When C26H26N2O3S (space group P1) is calculated with r2SCAN+rVV10, the enthalpy of formation is -0.13 eV/atom.

We ran r2SCAN meta-GGA on Cu2ZnF6 (space group Pnnm) and found that its enthalpy of formation is -2.04 eV/atom.

We ran r2SCAN meta-GGA on RbCoUS3 (space group Cmcm) and found that its enthalpy of formation is -1.46 eV/atom.

When BaPb2Ti2O7 (space group R32) is calculated with r2SCAN meta-GGA, the enthalpy of formation is -2.62 eV/atom.

We ran r2SCAN meta-GGA on Zr2ZnAl3 (space group R-3m) and found that its enthalpy of formation is -0.58 eV/atom.

We ran r2SCAN meta-GGA on Mg2ZnGa8 (space group P4/mmm) and found that its enthalpy of formation is 0.00 eV/atom.

When Ba3Ag2In3 (space group C2/m) is calculated with r2SCAN meta-GGA, the enthalpy of formation is -0.42 eV/atom.

When Mg2RhPd2Zn5 (space group P4/mbm) is calculated with r2SCAN meta-GGA, the enthalpy of formation is -0.41 eV/atom.

When LaIn3Bi2 (space group C2/c) is calculated with r2SCAN+rVV10, the enthalpy of formation is -0.37 eV/atom.

We ran r2SCAN meta-GGA on NaPtRhO4 (space group Imma) and found that its enthalpy of formation is -1.08 eV/atom.

We ran r2SCAN+rVV10 on CsLi2LaI6 (space group R-3) and found that its enthalpy of formation is -1.57 eV/atom.

When Mg2SnVO6 (space group P1) is calculated with r2SCAN+U, the enthalpy of formation is -2.53 eV/atom.

We ran r2SCAN meta-GGA on Na2Ca2WO6 (space group C2/m) and found that its enthalpy of formation is -2.62 eV/atom.

When PbCuF4 (space group I4/mcm) is calculated with r2SCAN meta-GGA, the enthalpy of formation is -2.21 eV/atom.

When Ag(O2)F2 (space group C2/m) is calculated with r2SCAN+rVV10, the enthalpy of formation is -0.78 eV/atom.

When Rb4CdPu3O12 (space group Im-3m) is calculated with r2SCAN+U, the enthalpy of formation is -2.38 eV/atom.

When Sc2Rh5SnSi2 (space group P4/mbm) is calculated with r2SCAN meta-GGA, the enthalpy of formation is -0.99 eV/atom.

When C13H14FNO7S (space group P2_1) is calculated with r2SCAN+rVV10, the enthalpy of formation is -0.52 eV/atom.

We ran r2SCAN+rVV10 on AgGa2Te4 (space group P-42m) and found that its enthalpy of formation is -0.27 eV/atom.

We ran r2SCAN+rVV10 on DyAl3Cl12 (space group P3_112) and found that its enthalpy of formation is -2.03 eV/atom.

We ran r2SCAN meta-GGA on RhPtSn2 (space group Pmc21) and found that its enthalpy of formation is -0.55 eV/atom.

When Sc4Ir3Ga (space group P4/mmm) is calculated with r2SCAN meta-GGA, the enthalpy of formation is -0.98 eV/atom.

When MoPd2Zn (space group P4/mmm) is calculated with r2SCAN meta-GGA, the enthalpy of formation is -0.26 eV/atom.

When V-phase Nb4Ni4Si7 is calculated with r2SCAN meta-GGA, the enthalpy of formation is -0.65 eV/atom.